Compound, Symmetry, Case, Functional, Remark, Result, expt.
dicobalt silicide (Co2Si), Fm-3m, ferromagnetic (110) planes stacked antiferromagnetically, DFT (r2SCAN), -, computed band gap 0.00 eV, "Co2Si (Pnma): band gap 0 eV (metallic, no gap)"
ordered Hf0.5Zr0.5O2, P21212, -, DFT (r2SCAN), -, density 7.510 g/cm³; mean distance to the nearest neighbour 2.038 Å; lattice constant a 4.933 Å; lattice constant b 5.223 Å; lattice constant c 5.727 Å; mean distance from the Zr site to its 6 nearest neighbours 2.112 Å, -
HfNb2VO8, Cmmm, under uniaxial strain of +1.6% in the [001] direction, DFT (PBEsol), -, "spin polarisation near the Fermi level 65.45 %; largest spin moment on one atom 1.494 μB; energy relative to the unstrained cell 2.383 meV/atom; uniaxial stress, positive in tension 4.255 GPa", -
MnFe2Co2, Fmmm, -, DFT (PBE), -, longest distance from Mn to its first shell of neighbours 2.446 Å, -
ordered MnHg0.5Cd0.5, Fm-3m, -, revTPSS, -, density of states within about 0.2 eV of the Fermi level 0.529 states/eV per atom; mean Fermi velocity 4.593 10⁵ m/s; largest spin moment on one atom 3.828 μB, -
Re2WMoO12, P4mm, -, DFT (r2SCAN), doubtful: it includes the strain energy of another functional's geometry, formation energy -1.92 eV per atom, -
Mg4SSeTe2, P-42m, "(001) biaxial strain, ε = +1%", DFT (PBEsol), without LO-TO splitting, highest zone-center phonon 308 cm⁻¹, -
sodium lanthanum titanate (NaLaTi2O6), I-42m, at 4 GPa, DFT (PBEsol), -, computed smallest direct gap 2.128 eV, -
V3PdHg8, P4/mmm, constrained to the V3PdZn8 lattice, DFT (PBE), -, spin polarisation near the Fermi level 6.37 %; largest spin moment on one atom 1.602 μB, -
Li2TaNbO6, R-3, "(0001) biaxial strain, ε = +3%", DFT (PBEsol), doubtful, electron effective mass 0.58 electron masses, -
MoHfP2, P-3m1, -, DFT-LDA, -, formation energy -0.95 eV per atom, -
ordered Ga0.5Al1.5S3, R3, "(0001) in-plane biaxial strain of +1.6%, no out-of-plane cell relaxation", PET-OMat-S (machine-learned potential), -, "energy relative to the unstrained cell 6.217 meV/atom; mean in-plane stress, positive in tension 3.374 GPa", -